Simulation summary

Q: What does r²SCAN+rVV10 give for the reaction O-SiH2Me* + NH3 → O-SiHMe(NH2)* + H2 (co-reactant's ligand exchange; following O-H* + SiH3Me → O-SiH2Me* + H2; the grafted Si is bonded to one O of the surface) on α-cristobalite SiO2(101) with 4.9 single silanols per nm² (1.63 nm² cell)?
A: The d_Si–N (newly formed bond, final state) is 1.74 Å and the d_H–O (newly formed bond, final state) is 1.00 Å.